thermal-mode ALD of CoSi2, step 1 Co(CH2CHCH2)(CO)3, step 2 Si3H8, on the Si-terminated CoSi2(111) growth surface, doses: 10 Pa for 2 s then 100 Pa for 10 s, with 5 s purges by a mean-field microkinetic model on rev-vdW-DF2 (worse than guessing on published processes) (remark: this model missed its lab check; growth from the precursor alone may be false; the model has no sink for the precursor's carbon, so any that stays limits growth; self-limited growth, with solid C favoured) => net growth per cycle (GPC) of Co at 200 °C 1.7 atoms/nm², net growth per cycle (GPC) of Si at 200 °C 3.4 atoms/nm²
thermal ALD of CoSi on Co/Si-terminated CoSi(100) from CoCp(CO)2, then Si3H8, doses: 10 Pa for 2 s then 100 Pa for 10 s, with 5 s purges by a mean-field microkinetic model on optB88-vdW//rev-vdW-DF2 (worse than guessing on published processes) (remark: this model missed its lab check; growth from the precursor alone may be false; the model has no sink for the precursor's carbon, so any that stays limits growth; no growth of CoSi, with solid C favoured; that may be false, as this functional puts deposition too far uphill) => net growth per cycle (GPC) of Co at 100 °C 0.00 atoms/nm², net growth per cycle (GPC) of Si at 100 °C 0.00 atoms/nm², net growth per cycle (GPC) of Co at 200 °C 0.00 atoms/nm², net growth per cycle (GPC) of Si at 200 °C 0.00 atoms/nm², net growth per cycle (GPC) of Co at 300 °C 0.00 atoms/nm², net growth per cycle (GPC) of Si at 300 °C 0.00 atoms/nm²